DFT results

According to PBEsol+DMFT, the Vac_Au[0] defect (site 2 of 4) in CuAu6V (No. 47) (32 atoms per supercell) has a maximum PM-phase persistent d-shell moment of 3.287 μB and a largest instantaneous d-shell magnetic moment of 3.452 μB.
At the r2SCAN meta-GGA level, Sn3InAu6 (No. 36) shows a volume of 21.4 Å^3/atom.
At the HSE06 hybrid DFT level, the Te_Se[0] defect (site 1 of 2) in MoSeTe (No. 164) (36 atoms per supercell) shows a calculated widest band gap in the vicinity of the Fermi level of 0.916 eV and a calculated HOMO-LUMO gap of 0.916 eV.
According to optB88-vdW, the S_O defect (next to 4 La) in pyrochlore Zr2La2O7 (1 out of 28) (remark: doubtful: it includes the strain energy of another functional's geometry) has a ΔE_sub of 5.80 eV.